Calculated properties

compound & case & method & remark & log10 of the net rate per site in s⁻¹ at 150 °C, ignoring competing reactions & log10 of the net rate per site in s⁻¹ at 250 °C, ignoring competing reactions & log10 of the net rate per site in s⁻¹ at 350 °C, ignoring competing reactions \\
\hline
clean tungsten (110) surface & reaction [C2H3O2]* + Zr(NMe2)4 → NMe2* + [C2H3O2]Zr(NMe2)3* (Zr(NMe2)4 = tetrakis(dimethylamido)zirconium) at a full inhibitor layer of acetic acid (bound by AcOH → C2H3O2* + ½ H2; 7.4 per nm²), less one molecule per cell,, at a gas pressure of 10 Pa, in a 1.48 nm² simulation cell & transition-state theory on r2SCAN+rVV10 & not checked against measurements; from a constrained structure, not a true saddle; the final products' energy is unknown; with estimated vibrations & -57.8 & -48.1 & -41.5 \\